Computed values

## BaZnPF (P4/nmm)
r2SCAN results
mass per unit volume: 5.15 g/cc
E_coh: 4.05 eV atom⁻¹

## ordered K0.5Na0.5F (Fd-3m)
r2SCAN results
mass per unit volume: 2.72 g/cc
energy above the convex hull of competing phases: 39 meV/atom
E_coh: 3.82 eV atom⁻¹

## ScNaSe2 (R-3m)
r2SCAN+rVV10 results
mass per unit volume: 4.15 g/cc
energy above the convex hull of competing phases: -143 meV/atom
E_coh: 4.54 eV atom⁻¹

## lithium vanadium pyrophosphate (P21)
r2SCAN+U results
mass per unit volume: 2.96 g/cc
energy above the convex hull of competing phases: -24 meV/atom

## rhombohedral bismuth
PBE results
mass per unit volume: 9.40 g/cc
energy above the convex hull of competing phases: 0 meV/atom
E_coh: 2.53 eV atom⁻¹
density of states at the Fermi level: 0.11 per eV per atom
measured: density 9750 kg/m³ (at STP), cohesive energy 2.15 eV per atom (0 K)

## Ni3CsF12 (P-3)
r2SCAN+U results
mass per unit volume: 3.95 g/cc
energy above the convex hull of competing phases: 27 meV/atom

## GaV3Zr2 (P63/mmc)
r2SCAN results
mass per unit volume: 6.53 g/cc
energy above the convex hull of competing phases: 58 meV/atom
E_coh: 4.91 eV atom⁻¹
density of states at the Fermi level: 1.03 per eV per atom

## Co2TlCl6 (P-31m)
r2SCAN+U results
mass per unit volume: 4.14 g/cc
energy above the convex hull of competing phases: 76 meV/atom
density of states at the Fermi level: 0.23 per eV per atom

## Ta2BaKS6 (P-3)
r2SCAN results
mass per unit volume: 4.96 g/cc
E_coh: 5.21 eV atom⁻¹
density of states at the Fermi level: 0.021 per eV per atom

## Fe2Ca3O5Br2 (I4mm)
r2SCAN+rVV10 results
mass per unit volume: 3.96 g/cc
energy above the convex hull of competing phases: 99 meV/atom
E_coh: 5.14 eV atom⁻¹

## Fe2YO4 (P2/m)
r2SCAN+U results
mass per unit volume: 4.97 g/cc
energy above the convex hull of competing phases: 40 meV/atom

## ordered MnSe0.25S0.75 (P-43m)
r2SCAN results
mass per unit volume: 3.71 g/cc
energy above the convex hull of competing phases: 4 meV/atom
E_coh: 4.11 eV atom⁻¹

## WHfBa2O6 (Fm-3m)
r2SCAN results
mass per unit volume: 8.72 g/cc
energy above the convex hull of competing phases: 96 meV/atom
E_coh: 6.64 eV atom⁻¹
density of states at the Fermi level: 0.26 per eV per atom

## Pt5CoP (P4/mmm)
r2SCAN results
mass per unit volume: 16.86 g/cc
E_coh: 5.40 eV atom⁻¹

## Tl4Nb2S11 (C2)
r2SCAN+rVV10 results
mass per unit volume: 5.27 g/cc
energy above the convex hull of competing phases: 51 meV/atom
E_coh: 3.95 eV atom⁻¹

## RbVO2 (I-42d)
PBE results
mass per unit volume: 4.02 g/cc
energy above the convex hull of competing phases: 185 meV/atom
E_coh: 5.02 eV atom⁻¹
density of states at the Fermi level: 0.29 per eV per atom